Simulation summary

Within rev-vdW-DF2, the CH2NC* fragmentation step giving CH2* + CN* on an W(110) slab is found to have a N-C bond length in the transition state (breaking bond) of 1.91 angstrom, a modulus of the imaginary harmonic frequency of the transition structure on a rigid slab of 520 cm⁻¹, a net Bader charge of the adsorbate at the transition state of -1.71 e and a zero-point energy correction to the forward activation energy of -0.11 eV.